{"formula": "Ni4GeSi3", "sg": "Pm", "xc": "optB88-vdW", "density of states within about 0.2 eV of the Fermi level [states/eV per atom]": 0.307}